mBEEF run on LiSrTeF in P4/nmm finished: formation energy = -2.5 eV atom⁻¹
HSE03+SOC run on Al₆Ga₂Co in P-62m finished: V/N = 16 Å³ per atom
LDA run on CrRbSe₂ in R-3m, 90° spin-spiral state finished: highest spin moment of any atom = 2.852 Bohr magnetons, ΔE relative to the FM-initialised state = 60.75 meV per Cr atom
rVV10 run on C₆H₁₄Cl₄CoAs₂ in P2₁/c finished: net spin moment = 0.1 μB per atom